Computed values

According to r²SCAN+U, brownmillerite Fe2Sr2O5 (Pbcm) has a B/G ratio of 2.24, a P-wave velocity VP of 6.40 km/s, a shear sound velocity of 3.39 km/s, a mean sound velocity vm of 3.79 km/s, a Debye temp. of 472 K and a minimum phonon thermal conductivity of 1.3 W/(m·K).

At the r²SCAN+rVV10 level, Bi3LaSe6 (P21/m) shows a B/G ratio of 2.42, a P-wave velocity VP of 2.99 km/s, a shear sound velocity of 1.54 km/s, a mean sound velocity vm of 1.73 km/s, a Debye temp. of 167 K and a minimum phonon thermal conductivity of 0.36 W/(m·K).